Within r2SCAN, Cr incorporated on the Hf site (CrHf) in a-HfSiO4 (site-averaged, EF at the VBM, referenced to bcc Cr and hcp Hf) (remark: the same calculation in HSE06 failed its lab check; a learned potential made the glass) is found to have a defect formation energy E_f in the +2 charge state of 4.51 eV, a defect formation energy E_f in the +1 charge state of 4.45 eV, a defect formation energy E_f in the 0 charge state of 5.27 eV, a defect formation energy E_f in the -1 charge state of 7.23 eV and a defect formation energy E_f in the -2 charge state of 11.30 eV.

Within r2SCAN, an interstitial Pt atom (Pt_i) in a-TiO2 (averaged over sites, Fermi level at top of valence band, platinum in equilibrium with its fcc metal) (remark: the same calculation in HSE06 failed its lab check; a learned potential made the glass) is found to have a defect formation energy E_f in the +4 charge state of -3.61 eV, a defect formation energy E_f in the +3 charge state of -2.73 eV, a defect formation energy E_f in the +2 charge state of -1.86 eV, a defect formation energy E_f in the +1 charge state of 0.73 eV, a defect formation energy E_f in the 0 charge state of 2.52 eV and a defect formation energy E_f in the -1 charge state of 5.44 eV.

Within r2SCAN, an interstitial Pt atom (Pt_i) in a-La2Si2O7 (averaged over sites, Fermi level at top of valence band, platinum in equilibrium with its fcc metal) (remark: the same calculation in HSE06 failed its lab check; a learned potential made the glass) is found to have a defect formation energy E_f in the +4 charge state of -1.71 eV.

Within HSE06, Cl incorporated on the N site (ClN) in a-Si4N2O5 (site mean, εF = ε_VBM, chemical potentials taken from the total energies of the Cl2 and N2 molecules) (remark: this method failed its lab check in oxides; a learned potential made the glass; HSE06 spreads holes too much in silica; a lower structure may be missing) is found to have a defect formation energy E_f in the +2 charge state of -0.49 eV.

Within r2SCAN, Ni incorporated on the Sn site (NiSn) in a-SnO2 (mean over sites, Fermi level at the valence band's top, against fcc Ni and grey Sn) (remark: the same calculation in HSE06 failed its lab check; a learned potential made the glass) is found to have a defect formation energy E_f in the -1 charge state of 4.69 eV and a defect formation energy E_f in the -2 charge state of 5.94 eV.

Within r2SCAN, C incorporated on the O site (CO) in a-GeO2 (site average, EF − EV = 0, references: C (graphite), O2 (molecule)) (remark: the same calculation in HSE06 failed its lab check; a learned potential made the glass) is found to have a defect formation energy E_f in the +2 charge state of 1.72 eV.

Co on Hf's site in amorphous HfO2 (mean over sites, Fermi level at the valence band's top, against fcc Co and hcp Hf) was studied in r2SCAN (remark: the same calculation in HSE06 failed its lab check; a learned potential made the glass), where its defect formation energy E_f in the -1 charge state equals 9.93 eV, its defect formation energy E_f in the -2 charge state equals 11.63 eV and its defect formation energy E_f in the -3 charge state equals 15.55 eV.

N incorporated on the O site (NO) in a-In2O3 (site mean, εF = ε_VBM, chemical potentials taken from the total energies of the N2 and O2 molecules) was studied in HSE06 (remark: this method failed its lab check; a learned potential made the glass), where its defect formation energy E_f in the +1 charge state equals 2.98 eV, its defect formation energy E_f in the 0 charge state equals 4.92 eV and its defect formation energy E_f in the -1 charge state equals 6.47 eV.